Formula, Space group, Method, Refractive index at 589 nm (at 19° from c), Refractive index at 589 nm (at 50° from b), Refractive index at 589 nm (at 18° from a)
SnW3(PO4)6, "P1, No. 1", r2SCAN+U shifted to the HSE06 gap, 1.68, 1.75, 1.81